First-principles data

Compound  Symmetry  Case  Method  Remark  Result  observed
monoclinic arsenic telluride  -  -  r2SCAN+rVV10  -  density 6.03 g/cm³; energy above competing phases -8 meV/atom; cohesive energy 2.72 eV/atom  density = 6.25 g/cm³ (monoclinic), cohesive energy = 2.64 eV per atom (heats of formation)
Ba₂CaTeO₆  No. 225  -  DFT-r2SCAN  -  density 6.01 g/cm³; energy above competing phases -93 meV/atom; cohesive energy 5.18 eV/atom  density = 6.04 g/cm³ (perovskite-type, X-ray density)
HgCd₂SeS₂  No. 36  -  an optimally tuned hybrid (PBE-based)  -  tuned share of exact exchange at short range 30.5 %; spread of the Wannier function that it's tuned on 3.10 Å²  -
B20 RuGe  P213  -  mBJ  -  theoretical excess of the least direct gap over the band gap in mBJ 0.12 eV  -
HfRhSn  No. 190  (10-12) face  DFT-r2SCAN  -  surface energy 1.6 J/m²  -
ZrTi₃N₄  No. 221  -  phonons alone in r2SCAN, at 300 K  -  mean free path of electrons at 300 K in r2SCAN, with any correction for spin-orbit coupling 2.9 nm; phonon-limited resistivity at 300 K 22.44 μΩ cm  -
HfZr₄O  No. 15  -  isotropic Eliashberg theory in r2SCAN  -  superconducting temperature by isotropic Eliashberg theory 0.5 K  -
stannite Cu₂HgSiTe₄  No. 121  -  DFT-r2SCAN  -  density 6.43 g/cm³; energy above competing phases 0 meV/atom; cohesive energy 2.90 eV/atom  density = 6.5416 g/cm³ (tetragonal, calculated from X-ray cell)
Nb₄C₃  No. 12  -  DFT-r2SCAN  -  shear modulus 147 GPa; Young's modulus 369 GPa  -
titanium(III) oxyfluoride (TiOF)  No. 123  -  r2SCAN+D4  -  least plasma energy over polarisations 1.54 eV; ratio of the second-greatest to the greatest of the three principal plasma energies 1; share of sunlight that a flat surface absorbs 30 %  -
SrTi₂Nb₂O₆  No. 123  -  Boltzmann equation in r2SCAN  without scattering by electrons; metallic, and in good metals electrons carry most of the heat; the lattice part leaves out scattering by electrons, so may be too high  ratio of the best direction's lattice thermal conductivity to the worst's at 300 K by the Boltzmann equation in r2SCAN 1.83; lattice thermal conductivity in its worst direction at 300 K by the Boltzmann equation in r2SCAN 3.43 W/(m K); mean lattice thermal conductivity in r2SCAN at 300 K 5.34 W/(m K)  -
Cu₂HgO₂  No. 96  -  DFT-r2SCAN  -  net moment 0.0 μB per atom  -
HgZn₂Se₃  No. 9  -  r2SCAN+rVV10  -  energy of formation -0.6 eV per atom  -
CaPbTi₂O₆  No. 38  -  DFT-HSE06  -  highest vibration at Γ, without the longitudinal shift, in HSE06 847 cm⁻¹; strength of the strongest infrared line in HSE06 3424 km/mol per formula unit; strength per volume of all the infrared lines in HSE06 99.77 km/mol per Å³; share of the strongest infrared line in the strength of all, in HSE06 27 %; frequency of the strongest infrared line in HSE06 290 cm⁻¹  -
Zn₅Se₄S  No. 160  -  DFT-r2SCAN  -  lattice thermal conductivity in its best direction at 300 K by the Boltzmann equation in r2SCAN 15.77 W/(m K)  -
LaWBO₆  No. 4  -  DFT-r2SCAN  -  theoretical band gap 4.4 eV  -